First-principles data

CCHCH₂O* on Co(0001) was studied in RPBE//rev-vdW-DF2 (remark: the same calculation in rev-vdW-DF2 missed its lab check), where its E_f [CH₄(g)/H₂O(g)/H₂(g) reference] equals 4.85 eV.

Within HISS, an N vacancy near the interface of pseudomorphic Al0.25Ga0.75N on GaN(0001) (3.6 Å into the GaN from interface 2, the N face, (000-1), of GaN against Al0.25Ga0.75N, at a site bonded to 4 Ga, Fermi level at the VBM of GaN, against N2 molecules) (remark: one site in one model; not checked against measurements) is found to have a formation energy of the defect with charge q = +3 of -0.68 eV, a formation energy of the defect with charge q = +2 of 0.26 eV, a formation energy of the defect with charge q = +1 of 1.11 eV, a formation energy of the defect with charge q = 0 of 4.69 eV and a formation energy of the defect with charge q = -1 of 8.33 eV.

MoCl adsorbed on Mo(110) precovered with 5.3 C per nm² (1.12 nm² cell) was studied in rev-vdW-DF2 (remark: this method missed its lab check on clean surfaces; the surface itself rearranges; the layer rearranges into a higher form than its reference, and a lower one may exist; the layer has a lower arrangement that the search missed), where its formation energy E_f with respect to solid molybdenum and gaseous HCl and H₂ equals -1.87 eV and its change in E_ads with respect to the pristine surface (positive = less strongly bound) equals -1.14 eV.

one added water molecule (whole or as two hydroxyls) in amorphous In-Zn oxide (In:Zn = 1:1) (at a site beside a void where it rests at charge 0 as two hydroxyls, with O bonded to Zn at 1.96 Å, In at 2.11 Å, and O bonded to In at 2.22 Å, In at 2.23 Å, In at 2.55 Å, Fermi level at the conduction band minimum, against water vapour) was studied in HISS (remark: a learned potential made the glass; not checked against measurements, and a related check on crystals missed; without dispersion; one site in one model), where its formation energy at charge 0 equals -1.33 eV.